Calculated properties

Q: What does DFT (r2SCAN) give for perovskite gadolinium scandium oxide (ε_[010] = +0.8%, uniaxial)?
A: The total magnetic moment per atom is 1.4 μ_B/atom.

Task: estimate the DFT-PBEsol result for divanadium pentasulfide (Cmmm).
Answer: total magnetic moment per atom 0.1 μ_B/atom